Computed values

Within r2SCAN-D4//ωB97X-D3(BJ), gaseous C3F3 (name: trifluoropropargyl radical) is found to have an adiabatic ionization energy of 8.19 eV.
Within ωB97M-V//ωB97X-D3(BJ), gaseous SbCl(SH) (name: chloro(sulfanyl)antimony) (remark: not checked against measurements) is found to have an adiabatic ionization energy of 7.80 eV.
gaseous GaH2Me (name: dihydrido(methyl)gallium) was studied in PBE0-D3(BJ)//ωB97X-D3(BJ) (remark: not checked against measurements), where its adiabatic ionization energy equals 9.23 eV, its adiabatic electron affinity equals 0.14 eV and its anion vertical detachment energy equals 0.77 eV.
Within B2GP-PLYP-D3(BJ)//ωB97X-D3(BJ), gaseous NiCl (name: nickel monochloride) (remark: not checked against measurements; spin-contaminated; an electronic state is unsure) is found to have an adiabatic ionization energy of 8.70 eV.
gaseous CI4 (name: tetraiodomethane) was studied in r2SCAN-D4//ωB97X-D3(BJ) (remark: not checked against measurements), where its adiabatic ionization energy (the cation is rearranged) equals 8.72 eV, its vertical electron affinity equals 1.91 eV, its adiabatic electron affinity equals 2.63 eV and its anion vertical detachment energy equals 2.54 eV.
Within ωB97M-V//ωB97X-D3(BJ), gaseous GeCl2I2 (name: dichlorodiiodogermane) (remark: not checked against measurements) is found to have an adiabatic ionization energy of 9.59 eV and an adiabatic electron affinity of 2.47 eV.
Within ωB97M-V//ωB97X-D3(BJ), gaseous HNO3 (name: nitric acid) (remark: not checked against measurements) is found to have an adiabatic ionization energy (the cation is in loosely held pieces) of 11.23 eV and an adiabatic electron affinity (the anion is much stretched) of 0.80 eV.
Within ωB97M-V//ωB97X-D3(BJ), gaseous BMe2(NCMe) (name: (acetonitrile)dimethylboron) (remark: not checked against measurements) is found to have an adiabatic ionization energy of 5.66 eV.
gaseous ZrBr4 (name: zirconium tetrabromide) was studied in ωB97M-V//ωB97X-D3(BJ) (remark: not checked against measurements), where its adiabatic ionization energy equals 10.37 eV, its vertical electron affinity equals 1.46 eV, its adiabatic electron affinity equals 1.93 eV and its anion vertical detachment energy equals 2.34 eV.
Within PBE0-D3(BJ)//ωB97X-D3(BJ), gaseous InCl3(AsH3) (name: (arsine)trichloroindium) (remark: not checked against measurements; DFT may falsely share the charge between the ion's pieces) is found to have an adiabatic ionization energy (the cation is in loosely held pieces) of 9.43 eV.
gaseous Mn(CO) (name: carbonylmanganese) was studied in B2GP-PLYP-D3(BJ)//ωB97X-D3(BJ) (remark: this method's mean absolute error is over its lab check's limit), where its adiabatic ionization energy equals 6.83 eV.
Within CCSD(T)//ωB97X-D3(BJ), gaseous [CuCl]2 (name: copper monochloride dimer) (remark: not checked against measurements) is found to have an adiabatic ionization energy of 9.13 eV, a vertical electron affinity of 0.72 eV, an adiabatic electron affinity (the anion is rearranged) of 1.74 eV and an anion vertical detachment energy (the anion is rearranged) of 2.34 eV.
gaseous NiClBr (name: bromochloronickel) was studied in CCSD(T)//ωB97X-D3(BJ) (remark: not checked against measurements; a ground state's spin is unsure), where its adiabatic ionization energy equals 10.84 eV.
Within ωB97M-V//ωB97X-D3(BJ), gaseous SnMe2(OCH2CF3) (name: dimethyl(2,2,2-trifluoroethoxo)tin) (remark: not checked against measurements) is found to have an adiabatic ionization energy of 6.52 eV.
gaseous Mo(iPrCp) (name: (isopropylcyclopentadienyl)molybdenum) was studied in B2GP-PLYP-D3(BJ)//ωB97X-D3(BJ) (remark: not checked against measurements), where its adiabatic ionization energy (the cation is rearranged) equals 5.31 eV, its vertical electron affinity equals 0.79 eV, its adiabatic electron affinity equals 0.95 eV and its anion vertical detachment energy equals 1.05 eV.
Within B2GP-PLYP-D3(BJ)//ωB97X-D3(BJ), gaseous GeHBr (name: bromogermylene) (remark: not checked against measurements) is found to have an adiabatic ionization energy of 9.13 eV, a vertical electron affinity of 1.17 eV, an adiabatic electron affinity of 1.35 eV and an anion vertical detachment energy of 1.47 eV.
Within ωB97M-V//ωB97X-D3(BJ), gaseous Ti(O)H (name: hydridooxotitanium) (remark: not checked against measurements) is found to have an adiabatic ionization energy of 7.76 eV, a vertical electron affinity of 0.97 eV, an adiabatic electron affinity of 1.05 eV and an anion vertical detachment energy of 1.10 eV.
Within r2SCAN-D4//ωB97X-D3(BJ), gaseous AlMe2(CH2tBu) (name: dimethyl(neopentyl)aluminium) is found to have an adiabatic ionization energy of 7.89 eV.
Within ωB97M-V//ωB97X-D3(BJ), gaseous CuCl(OH) (name: chloro(hydroxo)copper) (remark: not checked against measurements; unsure, as CCSD(T) disagrees; a ground state's spin is unsure) is found to have an adiabatic ionization energy of 10.72 eV.
Within ωB97M-V//ωB97X-D3(BJ), gaseous Sc(vinyl)Cl (name: chloro(vinyl)scandium) (remark: not checked against measurements) is found to have an adiabatic ionization energy of 6.35 eV.
Within r2SCAN-D4//ωB97X-D3(BJ), gaseous MoHF4 (name: tetrafluorohydridomolybdenum) (remark: not checked against measurements; lacks the spin-orbit correction) is found to have an adiabatic ionization energy (the cation is rearranged) of 9.58 eV.
Within r2SCAN-D4//ωB97X-D3(BJ), gaseous IrFCl3 (name: trichlorofluoroiridium) (remark: not checked against measurements) is found to have an adiabatic ionization energy of 9.90 eV, a vertical electron affinity of 3.87 eV, an adiabatic electron affinity of 4.02 eV and an anion vertical detachment energy of 4.14 eV.
Within CCSD(T)//ωB97X-D3(BJ), gaseous La(OH) (name: hydroxolanthanum) (remark: not checked against measurements) is found to have an adiabatic ionization energy of 5.54 eV, a vertical electron affinity of 0.44 eV, an adiabatic electron affinity of 0.46 eV and an anion vertical detachment energy of 0.57 eV.
Within B2GP-PLYP-D3(BJ)//ωB97X-D3(BJ), gaseous InCl2(NEtMe) (name: dichloro(ethylmethylamido)indium) (remark: not checked against measurements; the ion is at best metastable) is found to have an adiabatic ionization energy of 7.97 eV.